Computed values

HSE06 run on ZrVSe2Te2, 2D form, biaxially strained in plane by +2.4% finished: computed bandgap = 0.00 eV